DFT-HSE06 gives LuNiGa5 [P4/mmm, No. 123] an elastic constant C33 of 181.1 GPa, an elastic constant C44 of 30.27 GPa, a Poisson's ratio (Hill average) of 0.280, a longitudinal speed of sound in a polycrystal of 4.258 km/s, a transverse speed of sound in a polycrystal of 2.353 km/s and an elastic Debye temperature of 304.3 K.

DFT-PBEsol gives Ta4W5 [I4/mmm, No. 139] an elastic constant C33 of 439.5 GPa, an elastic constant C44 of 91.08 GPa, a Poisson's ratio (Hill average) of 0.335, a longitudinal speed of sound in a polycrystal of 4.656 km/s, a transverse speed of sound in a polycrystal of 2.320 km/s and an elastic Debye temperature of 304.9 K.